First-principles data

Hg(C5H3N6)2·2H2O (P21/c, #14) / G0W0 with the Bethe-Salpeter equation (from r2SCAN) (remark: estimated for the indirect exciton, with the direct one at 3.41 eV) / calculated Eg^opt (G0W0+BSE) 3.30 eV
La2Sn2O7 (P21/c) / r²SCAN / magnetization M 0.00 Bohr magnetons per atom
SmPt3B (P4mm) / r²SCAN / rigidity modulus 66 GPa / Young's modulus 177 GPa
Mg4Ag2Ga5 (P2/m), (30-1) surface / r²SCAN / surface energy 0.77 J m-2
Co2Ge (Pnma) / GGA-PBEsol / formation energy -0.21 eV/atom
PtMgO3 (R3c, #161) / G0W0 with the Bethe-Salpeter equation (from r2SCAN) / calculated Eg^opt (G0W0+BSE) 2.41 eV / lowest direct excitonic transition energy from G₀W₀ and the Bethe–Salpeter equation 2.43 eV / calculated binding energy of the exciton associated with the optical gap 0.28 eV
NiEuSi3 (I4mm, #107) / r²SCAN / V/N 16.3 Å³ per atom
Mn2ErO5 (Pbam, #55) / r²SCAN / E_f(V_O) at the surface 3.02 eV
alpha-SrGeO3 / r²SCAN / D_calc 4.33 g/cm^3 / energy above the lowest-energy combination of other phases -35 meV per atom / cohesion energy 5.36 eV/atom; vs measured: SrGeO3 (triclinic, P-1): density = 4.47 g/cm³ (direct density measurement)
Ni2Ac (P6/mmm, #191) / r²SCAN / V/N 20.6 Å³ per atom
VBaN2 (Cmce, #64) / r²SCAN / D_calc 5.43 g/cm^3 / energy above the lowest-energy combination of other phases 25 meV per atom / cohesion energy 5.36 eV/atom
Rb2US4 (I4/mmm), interstitial N / r2SCAN+rVV10, against HSE06's band edges / donor ionization energy ΔED from the conduction band edge 0.89 eV / EA − EV 0.76 eV / deepest defect level measured from the nearest band edge 0.61 eV